* baddeleyite-type TiO2: DD-r²SCANH computed bandgap 3.97 eV [expt.: TiO2 (phase not stated): band gap = 3.0 eV (bulk)]
* CuAlGaS3Br (Cm, #8), +4.5% [001]/[010] shear strain: HISS computed bandgap 3.03 eV